DFT results

orthorhombic NaLaZr2O6 in No. 51, +3.6% isotropic strain within the (010) plane; HSE06@PBE; computed band gap 5.30 eV
Mg3AsH3 in Pm-3m; HSE06; computed band gap 2.76 eV
cubic CrIr3 in No. 221; MS2; computed band gap 0.00 eV
BiIn2SbTe6, 2D sheet; HSEsol; computed band gap 0.37 eV
W2MoS4Se2, 2D sheet, in-plane strain: +1%, biaxial; HSE06@PBE; computed band gap 2.23 eV
monoclinic TaNbO5 in No. 10, -1.2% isotropic strain within the (001) plane; HSE06@PBE; computed band gap 4.70 eV
ZrWN2 in P-6, -0.5% biaxial strain in the (10-10) plane; PBE; computed band gap 0.00 eV
Sn2HfGeSi2N8 in Pm, +1.6% biaxial strain in the (001) plane; HSE06@PBE; computed band gap 2.90 eV